[Au(SO4)2]³⁻ dissolved in water (linear, singlet, ligand bound by 2 sulfuryl O; ligand, in any protonation state: sulfate) was studied in ωB97M-V/SMD//B3LYP-D4 with no outer waters, where its intrinsic atomic orbital (IAO) charge of the Au atom equals 0.51 e and its avg. IAO charge on a bound SO4 ligand equals -1.75 e.